Computed values

compound, space group, case, functional, remark, result, measured
Fe3NiSi4, No. 146, -, r2SCAN, -, G-modulus 136.7 GPa; Young's modulus 341 GPa, -
MgO4VZn, No. 91, -, r2SCAN+U, the magnetic order is undecided, net magnetization 0.00 μ_B/atom, -
Cl4Cr5S3, No. 8, -, r2SCAN+rVV10, -, volume per atom 18.8 Å³ per atom, -
CCl2V2, No. 164, -, r2SCAN+rVV10, -, volume per atom 14.6 Å³ per atom, -
O2-LiCoO2, P63mc, -, HSE06, -, calculated band gap 4.23 eV, -
MgO, I41md, -, r2SCAN+U, -, density 3.48 g/cm3, "MgO (periclase, Fm-3m): density = 3.6 g/cm³ (specific gravity)"
O12WY6, No. 148, -, PBE, -, net magnetization 0.00 μ_B/atom, -
Ni4NpZn, No. 216, element: H, r2SCAN, -, "average binding energy Eb of H in the voids of the host lattice 0.04 eV/atom; volume expansion upon H insertion 9.7 %; inserted H per f.u. 2; E_hull of the H-filled phase (that phase excluded from the hull) 110 meV/atom; volume increment on hydrogen uptake, ΔV/N_H 3.9 Å³", -
AuCa2Pd, No. 225, -, r2SCAN, -, volume per atom 22.6 Å³ per atom, -
Br6Ca2InRb, No. 11, -, r2SCAN+rVV10, -, net magnetization 0.00 μ_B/atom, -
Ag5RbTe3, No. 123, -, r2SCAN+rVV10, -, formation energy -0.31 eV/atom, -
As2CrO7, No. 2, -, r2SCAN, -, net magnetization 0.20 μ_B/atom, -
AgFe2O4, No. 12, -, r2SCAN+U, -, maximum atomic magnetic moment μ_max 3.90 Bohr magnetons; volume magnetization μ0M 0.61 T; absolute DOS spin polarization at EF 100 %; energy of the lowest non-ferromagnetic order relative to the ferromagnetic state -43 meV per magnetic atom, -
FeI3, R-3c, -, r2SCAN+U, -, net magnetization 0.00 μ_B/atom, -
Br2Cl4CrMn2, No. 14, -, r2SCAN+U+rVV10, -, maximum atomic magnetic moment μ_max 4.43 Bohr magnetons; volume magnetization μ0M 0.00 T; energy of the lowest non-ferromagnetic order relative to the ferromagnetic state -17.9 meV per magnetic atom, -
AlCrF5, No. 15, -, PBE, -, net magnetization 0.57 μ_B/atom, -
LaMnO4, No. 141, -, PBE, -, calculated band gap 0.92 eV, -
NaNbSe2, No. 194, -, r2SCAN+rVV10, -, formation energy -1.20 eV/atom, -
MgNbF7, Imma, -, r2SCAN, -, volume per atom 16.1 Å³ per atom, -
AgF4, Cmc21, -, PBE, -, volume per atom 17.7 Å³ per atom, -
Cs2F6LuNa, No. 225, -, HSE06, -, calculated direct band gap 8.85 eV; density 5.15 g/cm3; E_hull (compound itself excluded from the hull) -24 meV/atom, -
HgCrO4, P21/c, -, HSE06, -, calculated direct band gap 2.77 eV, -
Nb2Ni4O9, No. 15, -, r2SCAN+U, -, maximum atomic magnetic moment μ_max 1.67 Bohr magnetons; volume magnetization μ0M 0.00 T; energy of the lowest non-ferromagnetic order relative to the ferromagnetic state -9 meV per magnetic atom, -
F6NaPd, No. 148, -, r2SCAN, -, maximum atomic magnetic moment μ_max 0.36 Bohr magnetons; volume magnetization μ0M 0.11 T; absolute DOS spin polarization at EF 100 %; energy of the lowest non-ferromagnetic order relative to the ferromagnetic state 15 meV per magnetic atom, -